- Hg + Hg system (two neutral atoms in free space), lowest electronic state found, spin-unrestricted: scalar-relativistic r2SCAN ⟨S²⟩(R = 2.8 Å) 0.00, ⟨S²⟩(R = 3 Å) 0.00
- Rh + Ir system (two neutral atoms in free space), lowest electronic state found, spin-unrestricted: scalar-relativistic r2SCAN ⟨S²⟩(R = 1.5 Å) 2.01, ⟨S²⟩(R = 1.6 Å) 2.01, ⟨S²⟩(R = 1.8 Å) 2.13, ⟨S²⟩(R = 2 Å) 6.04, ⟨S²⟩(R = 2.2 Å) 6.05
- an isolated pair of neutral Pd and Hg atoms, lowest electronic state found, spin-unrestricted: scalar-relativistic r2SCAN ⟨S²⟩(R = 0.4 Å) 2.01, ⟨S²⟩(R = 0.45 Å) 2.00, ⟨S²⟩(R = 0.5 Å) 1.00, ⟨S²⟩(R = 0.6 Å) 0.00, ⟨S²⟩(R = 0.7 Å) 0.00, ⟨S²⟩(R = 0.8 Å) 0.00
- Mg + I system (two neutral atoms in free space), lowest electronic state found, spin-unrestricted: scalar-relativistic r2SCAN ⟨S²⟩(R = 0.2 Å) 0.75, ⟨S²⟩(R = 0.25 Å) 0.75, ⟨S²⟩(R = 0.3 Å) 0.75, ⟨S²⟩(R = 0.35 Å) 0.75, ⟨S²⟩(R = 0.4 Å) 3.76, ⟨S²⟩(R = 0.45 Å) 3.76
- V + V system (two neutral atoms in free space), lowest electronic state found, spin-unrestricted: scalar-relativistic r2SCAN ⟨S²⟩(R = 1.1 Å) 0.00, ⟨S²⟩(R = 1.2 Å) 0.00, ⟨S²⟩(R = 1.3 Å) 2.00, ⟨S²⟩(R = 1.4 Å) 2.00, ⟨S²⟩(R = 1.5 Å) 2.00, ⟨S²⟩(R = 1.6 Å) 2.26
- Kr + Pt system (two neutral atoms in free space), lowest electronic state found, spin-unrestricted: scalar-relativistic r2SCAN ⟨S²⟩(R = 2.4 Å) 0.00, ⟨S²⟩(R = 2.6 Å) 2.00
- an isolated pair of neutral W and Os atoms, lowest electronic state found, spin-unrestricted: scalar-relativistic r2SCAN ⟨S²⟩(R = 0.45 Å) 2.01, ⟨S²⟩(R = 0.5 Å) 0.00, ⟨S²⟩(R = 0.6 Å) 2.07, ⟨S²⟩(R = 0.7 Å) 6.00, ⟨S²⟩(R = 0.8 Å) 6.00, ⟨S²⟩(R = 0.9 Å) 2.48
- Mg + Ni system (two neutral atoms in free space), lowest electronic state found, spin-unrestricted: scalar-relativistic r2SCAN ⟨S²⟩(R = 0.45 Å) 0.00, ⟨S²⟩(R = 0.5 Å) 0.00, ⟨S²⟩(R = 0.6 Å) 2.01, ⟨S²⟩(R = 0.7 Å) 2.01, ⟨S²⟩(R = 0.8 Å) 2.00, ⟨S²⟩(R = 0.9 Å) 2.00
- an isolated pair of neutral F and As atoms, lowest electronic state found, spin-unrestricted: scalar-relativistic r2SCAN ⟨S²⟩(R = 0.15 Å) 0.00, ⟨S²⟩(R = 0.2 Å) 0.00, ⟨S²⟩(R = 0.25 Å) 2.01, ⟨S²⟩(R = 0.3 Å) 2.01, ⟨S²⟩(R = 0.35 Å) 2.00, ⟨S²⟩(R = 0.4 Å) 2.00
- K + Mo system (two neutral atoms in free space), lowest electronic state found, spin-unrestricted: scalar-relativistic r2SCAN ⟨S²⟩(R = 2 Å) 8.83, ⟨S²⟩(R = 2.2 Å) 8.89, ⟨S²⟩(R = 2.4 Å) 8.94, ⟨S²⟩(R = 2.6 Å) 8.97, ⟨S²⟩(R = 2.8 Å) 9.00, ⟨S²⟩(R = 3 Å) 9.04
- Ni + Sn system (two neutral atoms in free space), lowest electronic state found, spin-unrestricted: scalar-relativistic r2SCAN ⟨S²⟩(R = 0.3 Å) 0.00, ⟨S²⟩(R = 0.35 Å) 2.01, ⟨S²⟩(R = 0.4 Å) 0.00, ⟨S²⟩(R = 0.45 Å) 2.01, ⟨S²⟩(R = 0.5 Å) 2.01, ⟨S²⟩(R = 0.6 Å) 2.01
- As + Sb system (two neutral atoms in free space), lowest electronic state found, spin-unrestricted: scalar-relativistic r2SCAN ⟨S²⟩(R = 2.2 Å) 0.00
- an isolated pair of neutral V and Cu atoms, lowest electronic state found, spin-unrestricted: scalar-relativistic r2SCAN ⟨S²⟩(R = 0.2 Å) 6.00, ⟨S²⟩(R = 0.25 Å) 6.01, ⟨S²⟩(R = 0.3 Å) 6.01, ⟨S²⟩(R = 0.35 Å) 2.01, ⟨S²⟩(R = 0.4 Å) 2.01, ⟨S²⟩(R = 0.45 Å) 0.00
- an isolated pair of neutral Ne and Sr atoms, lowest electronic state found, spin-unrestricted: scalar-relativistic r2SCAN ⟨S²⟩(R = 0.5 Å) 1.00, ⟨S²⟩(R = 0.6 Å) 1.00, ⟨S²⟩(R = 0.7 Å) 2.00, ⟨S²⟩(R = 0.8 Å) 2.00, ⟨S²⟩(R = 0.9 Å) 0.00, ⟨S²⟩(R = 1 Å) 0.00
- Sc + Mn system (two neutral atoms in free space), lowest electronic state found, spin-unrestricted: scalar-relativistic r2SCAN ⟨S²⟩(R = 0.2 Å) 2.00, ⟨S²⟩(R = 0.25 Å) 2.01, ⟨S²⟩(R = 0.3 Å) 2.01, ⟨S²⟩(R = 0.35 Å) 2.01, ⟨S²⟩(R = 0.4 Å) 2.01, ⟨S²⟩(R = 0.45 Å) 2.01
- an isolated pair of neutral Al and Rh atoms, lowest electronic state found, spin-unrestricted: scalar-relativistic r2SCAN ⟨S²⟩(R = 0.5 Å) 2.01, ⟨S²⟩(R = 0.6 Å) 2.01, ⟨S²⟩(R = 0.7 Å) 2.01, ⟨S²⟩(R = 0.8 Å) 2.01, ⟨S²⟩(R = 0.9 Å) 2.01, ⟨S²⟩(R = 1 Å) 2.01
- an isolated pair of neutral Rb atoms, lowest electronic state found, spin-unrestricted: scalar-relativistic r2SCAN ⟨S²⟩(R = 0.3 Å) 2.00, ⟨S²⟩(R = 0.35 Å) 2.00, ⟨S²⟩(R = 0.4 Å) 2.00, ⟨S²⟩(R = 0.45 Å) 2.00, ⟨S²⟩(R = 0.5 Å) 0.00, ⟨S²⟩(R = 0.6 Å) 0.00
- an isolated pair of neutral S and Zn atoms, lowest electronic state found, spin-unrestricted: scalar-relativistic r2SCAN ⟨S²⟩(R = 0.5 Å) 0.00, ⟨S²⟩(R = 0.6 Å) 0.00, ⟨S²⟩(R = 0.7 Å) 0.00, ⟨S²⟩(R = 0.8 Å) 0.00, ⟨S²⟩(R = 0.9 Å) 0.00, ⟨S²⟩(R = 1 Å) 0.00
- Ne + Tl system (two neutral atoms in free space), lowest electronic state found, spin-unrestricted: scalar-relativistic r2SCAN ⟨S²⟩(R = 0.25 Å) 3.76, ⟨S²⟩(R = 0.3 Å) 3.76, ⟨S²⟩(R = 0.35 Å) 3.76, ⟨S²⟩(R = 0.4 Å) 3.76, ⟨S²⟩(R = 0.45 Å) 3.76, ⟨S²⟩(R = 0.5 Å) 3.76
- an isolated pair of neutral Ru and Re atoms, lowest electronic state found, spin-unrestricted: scalar-relativistic r2SCAN ⟨S²⟩(R = 0.8 Å) 4.21, ⟨S²⟩(R = 0.9 Å) 3.91, ⟨S²⟩(R = 1 Å) 3.85, ⟨S²⟩(R = 1.1 Å) 3.76, ⟨S²⟩(R = 1.2 Å) 3.76, ⟨S²⟩(R = 1.3 Å) 3.76
- an isolated pair of neutral C and Pb atoms, lowest electronic state found, spin-unrestricted: scalar-relativistic r2SCAN ⟨S²⟩(R = 0.5 Å) 0.00, ⟨S²⟩(R = 0.6 Å) 0.00, ⟨S²⟩(R = 0.7 Å) 0.00, ⟨S²⟩(R = 0.8 Å) 0.00, ⟨S²⟩(R = 0.9 Å) 0.00, ⟨S²⟩(R = 1 Å) 0.00
- P + Au system (two neutral atoms in free space), lowest electronic state found, spin-unrestricted: scalar-relativistic r2SCAN ⟨S²⟩(R = 0.25 Å) 0.00, ⟨S²⟩(R = 0.3 Å) 0.00, ⟨S²⟩(R = 0.35 Å) 0.00, ⟨S²⟩(R = 0.4 Å) 0.00, ⟨S²⟩(R = 0.45 Å) 0.00, ⟨S²⟩(R = 0.5 Å) 0.00
- Hf + Hf system (two neutral atoms in free space), lowest electronic state found, spin-unrestricted: scalar-relativistic r2SCAN ⟨S²⟩(R = 0.9 Å) 2.01, ⟨S²⟩(R = 1 Å) 2.01, ⟨S²⟩(R = 1.1 Å) 2.01, ⟨S²⟩(R = 1.2 Å) 2.01, ⟨S²⟩(R = 1.3 Å) 2.02, ⟨S²⟩(R = 1.4 Å) 1.01
- an isolated pair of neutral Ne and Cd atoms, lowest electronic state found, spin-unrestricted: scalar-relativistic r2SCAN ⟨S²⟩(R = 3 Å) 0.00